Formula & Symmetry & System & Functional & Density of states within about 0.4 eV of the Fermi energy [states/eV per atom] \\
\hline
tetragonal Zr$_2$Sn & P4/nmm & substitutional Ga on the Sn site, site fraction 1/8 & HSE06 & 0.658 \\